Q: What does r2SCAN ΔSCF give for a pair made of substitutional Au and an interstitial H atom ($\mathrm{Au_{Si}}$–$\mathrm{H_{i}}$) in diamond cubic silicon (charge -2, atom: Au with 1 H at 1.62 Å and 4 Si at 2.37 to 2.40 Å, part of the defect) (remark: such values missed their lab check, which had only other elements; the reference defect: the ground state's spin is unsure; one k-point can split like atoms by about 0.3 eV; the frozen core may make Au's shifts too large; less sure, as charge may have moved towards the hole)?
A: The Au 4f XPS chemical shift vs. Au on the Si site (q = -1) is 0.02 eV and the core-hole screening contribution to the Au 4f binding-energy shift with respect to substitutional Au_Si with charge -1 is 0.05 eV.